First-principles data

formula	space group	functional	shortest Be–As distance [Å]	shortest Rb–Be distance [Å]	shortest Cs–As distance [Å]
cesium rubidium beryllium arsenide (Cs2Rb2BeAs2)	R-3m, No. 166	r²SCAN+rVV10	2.07	3.56	3.65